{"formula": "MoSnHfSe6", "sg": "P3m1", "xc": "DFT-LDA", "remark": "doubtful: it includes the strain energy of another functional's geometry", "ΔH_f [eV per atom]": -0.6}
{"formula": "GeSiCSn", "sg": "P3m1", "case": "under 3 GPa pressure", "xc": "rev-vdW-DF2", "volume [A^3/atom]": 18}